DFT results

formula, symmetry, system, method, remark, calculated bandgap energy [eV]
Si4GeSn3, P2, "+2.4% uniaxial strain along [001], other dimensions held", DFT-HSE06, doubtful, 0.22
Al3GaSb3As, #25, -, DFT-HSE06, -, 1.20